dissociative attachment process e + CoHF → F + CoH⁻ in the gas phase by ωB97M-V//ωB97X-D3(BJ) (remark: not checked against measurements; a ground state's spin is unsure) -> thermochemical threshold at 0 K 4.41 eV
dissociation of an isolated CrOCl2 molecule into CrCl2 and O⁻ upon capture of a free electron by ωB97M-V//ωB97X-D3(BJ) (remark: not checked against measurements; unsure, as CCSD(T) disagrees) -> thermochemical threshold at 0 K 2.91 eV
gas-phase dissociative electron attachment e⁻ + AlMe(nBu) → AlMe + nBu⁻ by CCSD(T)//ωB97X-D3(BJ) (remark: not checked against measurements) -> thermochemical threshold at 0 K 1.62 eV
gas-phase DI process e⁻ + Y(SiH3)3 → 2e⁻ + Y(SiH3)2⁺ + SiH3 by B2GP-PLYP-D3(BJ)//ωB97X-D3(BJ) (remark: not checked against measurements; a ground state's spin is unsure) -> thermochemical threshold at 0 K 8.53 eV
gas-phase dissociative ionization e⁻ + GeH2(NHMe2) → GeH2 + HNMe2⁺ + 2 e⁻ by PBE0-D3(BJ)//ωB97X-D3(BJ) (remark: not checked against measurements) -> thermochemical threshold at 0 K 9.29 eV
gas-phase DI process e⁻ + MoF4(NH2) → 2e⁻ + MoF4⁺ + NH2 by PBE0-D3(BJ)//ωB97X-D3(BJ) (remark: not checked against measurements) -> thermochemical threshold at 0 K 12.42 eV
gas-phase dissociative electron attachment e⁻ + Ru(CO)3(NMe3) → Ru(CO)2(NMe3)⁻ + CO by PBE0-D3(BJ)//ωB97X-D3(BJ) (remark: not checked against measurements) -> thermochemical threshold at 0 K 1.22 eV
gas-phase electron-impact dissociative ionization GaCl3(CO) + e⁻ → Cl⁺ + GaCl2(CO) + 2e⁻ by PBE0-D3(BJ)//ωB97X-D3(BJ) (remark: not checked against measurements) -> thermochemical threshold at 0 K 17.18 eV
electron-impact cracking of SiF2 gas to SiF⁺ + F + 2e⁻ by CCSD(T)//ωB97X-D3(BJ) (remark: not checked against measurements) -> thermochemical threshold at 0 K 13.98 eV
the gas-phase dissociative ionization e⁻ + SiEt → Si⁺ + C2H5 + 2 e⁻ by ωB97M-V//ωB97X-D3(BJ) (remark: not checked against measurements) -> thermochemical threshold at 0 K 10.73 eV
gas-phase ion-pair formation e⁻ + MoOCl(OMe) → MoCl(OMe)⁺ + O⁻ + e⁻ by r2SCAN-D4//ωB97X-D3(BJ) (remark: not checked against measurements) -> thermochemical threshold at 0 K 12.65 eV
EI fragmentation ScH + e⁻ → H⁺ + Sc + 2e⁻ in the gas phase by r2SCAN-D4//ωB97X-D3(BJ) (remark: not checked against measurements; a ground state's spin is unsure) -> thermochemical threshold at 0 K 16.17 eV
gas-phase dissociative ionization e⁻ + RuCpMe(CO)2 → RuCp(CO)2 + CH3⁺ + 2 e⁻ by r2SCAN-D4//ωB97X-D3(BJ) (remark: not checked against measurements) -> thermochemical threshold at 0 K 12.32 eV
gas-phase dissociative ionization e⁻ + pyrrole → C4H4N (SMILES C1=C[N]C=C1) + H⁺ + 2 e⁻ by ωB97M-V//ωB97X-D3(BJ) -> thermochemical threshold at 0 K 17.49 eV
gas-phase dissociative ionization e⁻ + SeH(OMe) → SeH + OCH3⁺ (rearranged) + 2 e⁻ by ωB97M-V//ωB97X-D3(BJ) (remark: not checked against measurements) -> thermochemical threshold at 0 K 9.24 eV
gas-phase dissociative ionization e⁻ + AlCl3(NMe3) → AlCl3⁺ + NMe3 + 2 e⁻ by PBE0-D3(BJ)//ωB97X-D3(BJ) (remark: not checked against measurements) -> thermochemical threshold at 0 K 13.06 eV